First-principles data

Compound; Space group; Case; Theory; Remark; Result
lead chromium oxide (Pb2CrO4); I4/mmm; in the Ba2CrO4 lattice; DFT-LDA; -; "density of states within about 0.2 eV of the Fermi level 0.435 states/eV per atom; spin polarisation near the Fermi level 99.27 %; largest spin moment on one atom 1.834 μB"
WRu2Ir intermetallic; Cmcm; -; GGA-PBEsol; -; "density of states within about 0.2 eV of the Fermi level 0.640 states/eV per atom; shear modulus (Hill average) 216.0 GPa; Young's modulus (Hill average) 539.9 GPa; Poisson's ratio (Hill average) 0.250; longitudinal speed of sound in a polycrystal 6.141 km/s; transverse speed of sound in a polycrystal 3.547 km/s"
rock-salt zirconium nitride; -; -1.6% (110) biaxial strain; AM05; -; "density of states within about 0.2 eV of the Fermi level 0.324 states/eV per atom; mean Fermi velocity 10.20 10⁵ m/s"
V7Cr intermetallic; I4/mmm; -; OFR2; -; density of states within about 0.2 eV of the Fermi level 1.589 states/eV per atom
AgSb; P21/m; -; GGA-PBEsol; -; "density of states within about 0.2 eV of the Fermi level 0.383 states/eV per atom; mean Fermi velocity 9.765 10⁵ m/s; Drude plasma energy (mean over directions) 7.616 eV; resistivity times mean free path, ρλ (mean over directions) 9.516 10⁻¹⁶ Ω m²"
Pd5Sn intermetallic; R32; -; r²SCAN; -; density of states within about 0.2 eV of the Fermi level 0.583 states/eV per atom
PtAu2Cu intermetallic; Cmmm; -; MS-PBEl; -; "density of states within about 0.2 eV of the Fermi level 0.338 states/eV per atom; mean Fermi velocity 7.698 10⁵ m/s"
Ca2Mg3Cu intermetallic; R-3m; -; r2SCAN+D4; -; density of states within about 0.2 eV of the Fermi level 0.643 states/eV per atom
titanium tin hydride (Ti3SnH); Pm-3m; -; HSE; -; density of states within about 0.2 eV of the Fermi level 0.664 states/eV per atom
Ag3Cd intermetallic; Pm-3m; in the Ag3In lattice; OFR2; -; "density of states within about 0.2 eV of the Fermi level 0.272 states/eV per atom; mean Fermi velocity 12.74 10⁵ m/s"
TiPtPd2 intermetallic; P4/mmm; in the HfPtPd2 lattice; DFT-LDA; -; "density of states within about 0.2 eV of the Fermi level 0.472 states/eV per atom; mean Fermi velocity 2.192 10⁵ m/s"
MnFe2Pb3 intermetallic; Cmmm; -; vdW-DF-cx; -; "density of states within about 0.2 eV of the Fermi level 0.795 states/eV per atom; spin polarisation near the Fermi level -20.04 %; largest spin moment on one atom 3.160 μB"
WAgPtNi intermetallic; I-4m2; in the WRhPtNi lattice; GGA-PBEsol; -; "density of states within about 0.2 eV of the Fermi level 0.848 states/eV per atom; mean Fermi velocity 2.583 10⁵ m/s; largest spin moment on one atom 0.000 μB; Drude plasma energy (mean over directions) 3.696 eV; Drude plasma energy (in the basal plane) 4.223 eV; Drude plasma energy (along c) 2.305 eV"
cadmium zinc germanide (CdZnGe); Cmcm; -; r²SCAN; doubtful: it relaxed to a cell whose proportions differ from the given one's by over 8%; density of states within about 0.2 eV of the Fermi level 0.268 states/eV per atom
ZrRhPtAu intermetallic; Pmmm; -; MS-B86bl; -; density of states within about 0.2 eV of the Fermi level 0.100 states/eV per atom
ordered W0.4Mo0.6N; P-6m2; -; GGA-PBEsol; -; density of states within about 0.2 eV of the Fermi level 0.559 states/eV per atom
NbZr2CN2; I4mm; on the lattice of HfZr2CN2; r²SCAN; -; "density of states within about 0.2 eV of the Fermi level 0.320 states/eV per atom; Drude plasma energy (mean over directions) 6.320 eV; Drude plasma energy (in the basal plane) 7.368 eV; Drude plasma energy (along c) 3.353 eV; resistivity times mean free path, ρλ (mean over directions) 9.429 10⁻¹⁶ Ω m²; resistivity times mean free path, ρλ (in the basal plane) 7.168 10⁻¹⁶ Ω m²"
barium palladium nickel silicide (BaPdNiSi); R3m; -; DFT-LDA; -; "density of states within about 0.2 eV of the Fermi level 0.642 states/eV per atom; mean Fermi velocity 5.132 10⁵ m/s"
α-tungsten diphosphide; -; +1.8% shear deformation between [100] and [010]; LAK; -; density of states within about 0.2 eV of the Fermi level 0.262 states/eV per atom
barium manganese phosphide (BaMnP); P4/nmm; -; HSE; doubtful: it relaxed to a cell whose proportions differ from the given one's by over 8%; "density of states within about 0.2 eV of the Fermi level 0.195 states/eV per atom; spin polarisation near the Fermi level -61.16 %; shear modulus (Hill average) 16.94 GPa; Young's modulus (Hill average) 42.06 GPa; elastic constant C11 92.69 GPa; elastic constant C12 15.04 GPa"
Co2PdAl3 intermetallic; P4/mmm; -; HSE; -; "density of states within about 0.2 eV of the Fermi level 0.152 states/eV per atom; shear modulus (Hill average) 113.4 GPa; Young's modulus (Hill average) 283.3 GPa; elastic constant C11 369.5 GPa; elastic constant C12 69.64 GPa; elastic constant C13 135.6 GPa"
Sc2HfPd intermetallic; P4/mmm; -; HSE; -; "density of states within about 0.2 eV of the Fermi level 0.886 states/eV per atom; mean Fermi velocity 3.444 10⁵ m/s"
Al2 Cu1 Ni1 Ti2 Zn2; P-4m2; -; LAK; -; density of states within about 0.2 eV of the Fermi level 0.474 states/eV per atom
AlB2 (aluminum diboride); P6/mmm; -; HISS; -; density of states within about 0.2 eV of the Fermi level 0.101 states/eV per atom
NbZr2 intermetallic; P6/mmm; -; GGA-PBEsol; -; "density of states within about 0.2 eV of the Fermi level 1.272 states/eV per atom; mean Fermi velocity 3.300 10⁵ m/s"
ZrRhPdAu; Pmmm; +0.8% uniaxial strain along [010]; GGA-PBEsol; -; "density of states within about 0.2 eV of the Fermi level 0.194 states/eV per atom; mean Fermi velocity 3.641 10⁵ m/s; energy relative to the unstrained cell 0.615 meV/atom; uniaxial stress, positive in tension 1.537 GPa"
MgScHf; P3m1; -; PBEsol+SOC; -; "density of states within about 0.2 eV of the Fermi level 1.002 states/eV per atom; mean Fermi velocity 1.933 10⁵ m/s"
ordered Mg0.5Zn0.5Y; Fm-3m; -; MS0; -; "density of states within about 0.2 eV of the Fermi level 0.995 states/eV per atom; mean Fermi velocity 2.898 10⁵ m/s"
MoPtNi2; I4/mmm; -; GGA-PBEsol; -; "density of states within about 0.2 eV of the Fermi level 0.795 states/eV per atom; mean Fermi velocity 3.471 10⁵ m/s; shear modulus (Hill average) 105.8 GPa; Young's modulus (Hill average) 280.7 GPa; Drude plasma energy (mean over directions) 4.949 eV; Drude plasma energy (in the basal plane) 5.719 eV"
MgLa2Ga3 intermetallic; P4/mmm; -; r²SCAN; -; "density of states within about 0.2 eV of the Fermi level 0.562 states/eV per atom; shear modulus (Hill average) 27.27 GPa; Young's modulus (Hill average) 70.40 GPa; elastic constant C11 66.70 GPa; elastic constant C12 49.20 GPa; elastic constant C13 42.03 GPa"
Pt2 S1 Se5 Ta1; P3m1; -1.6% (0001) biaxial strain; HSE06+D3(BJ); -; "density of states within about 0.2 eV of the Fermi level 0.197 states/eV per atom; energy relative to the unstrained cell 6.031 meV/atom; mean in-plane stress, positive in tension -3.103 GPa"
HfNbNi intermetallic; Ima2; in the TaNbNi lattice; HSE; -; density of states within about 0.2 eV of the Fermi level 0.723 states/eV per atom